{"formula": "Mg1 N2 W1", "sg": "P6_3/mmc", "case": "-1% biaxial strain in the (0001) plane", "xc": "MACE-MPA-0 (machine-learned potential)", "average volume per atom [A^3/atom]": 9.9}